Computed values

When Hf2TiS5Se (Cm) (+1.5% uniaxial strain along [100]) is calculated with PET-OMAD-S+D3(BJ) (machine-learned potential), the lowest optical phonon at the zone centre (negative if imaginary) is 57.35 cm⁻¹. We ran r²SCAN on Cu3PS4 (P-43m) and found that its lowest optical phonon at the zone centre (negative if imaginary) is 75.28 cm⁻¹. When YCsSe2 (P-3m1) is calculated with PET-OMat-S (machine-learned potential), the lowest optical phonon at the zone centre (negative if imaginary) is 42.79 cm⁻¹, the mean lattice thermal conductivity at 300 K is 2.089 W/(m K), the lattice thermal conductivity across the c axis at 300 K is 2.534 W/(m K), the lattice thermal conductivity along the c axis at 300 K is 1.198 W/(m K) and the mean lattice thermal conductivity at 300 K with a single isotope of each element is 2.099 W/(m K). We ran HSE on RbPSSe2 (Immm) and found that its lowest optical phonon at the zone centre (negative if imaginary) is 19.41 cm⁻¹. When PbRb2Se2O8 (R-3m) is calculated with GGA-PBEsol, the lowest optical phonon at the zone centre (negative if imaginary) is -35.10 cm⁻¹, the mean electronic relative permittivity is 3.313, the long-wavelength refractive index (mean over directions) is 1.820 and the birefringence (extraordinary less ordinary index) is -0.108. When CrTi2 (Cmcm) (P = 4 GPa) is calculated with HSE, the lowest optical phonon at the zone centre (negative if imaginary) is 105.3 cm⁻¹. When GaInAsSb (Pmm2) (-3% axial strain in the [100] direction) is calculated with r²SCAN, the lowest optical phonon at the zone centre (negative if imaginary) is 33.66 cm⁻¹. When Ga4PAsSb2 (P-4m2) is calculated with SevenNet-l3i5 (machine-learned potential), the lowest optical phonon at the zone centre (negative if imaginary) is 55.12 cm⁻¹. We ran GGA-PBEsol on MgAl2GeN4 (I-4) and found that its lowest optical phonon at the zone centre (negative if imaginary) is 268.8 cm⁻¹, its mean electronic relative permittivity is 4.913, its long-wavelength refractive index (mean over directions) is 2.217 and its birefringence (extraordinary less ordinary index) is -0.014. We ran WC on TlRb2KCl6 (R-3) and found that its lowest optical phonon at the zone centre (negative if imaginary) is 50.80 cm⁻¹. When Al2Zn2S2Se3 (P-3m1) is calculated with rVV10, the lowest optical phonon at the zone centre (negative if imaginary) is -72.24 cm⁻¹. We ran SevenNet-0 (machine-learned potential) on RuW2Mo3 (P4/mmm) and found that its lowest optical phonon at the zone centre (negative if imaginary) is 56.41 cm⁻¹. When Ta2CN (P3m1) ((0001) in-plane biaxial strain of -2%) is calculated with r²SCAN, the lowest optical phonon at the zone centre (negative if imaginary) is 80.88 cm⁻¹. We ran PET-OMAD-S (machine-learned potential) on AlInPt2Mg4 (P-6m2) and found that its lowest optical phonon at the zone centre (negative if imaginary) is 60.89 cm⁻¹. We ran HSE on scandium monogermanide (Cmcm) (+1.5% [001]/[100] shear strain) and found that its lowest optical phonon at the zone centre (negative if imaginary) is 115.7 cm⁻¹. We ran rVV10 on ClBr (P21/c) and found that its lowest optical phonon at the zone centre (negative if imaginary) is 27.11 cm⁻¹.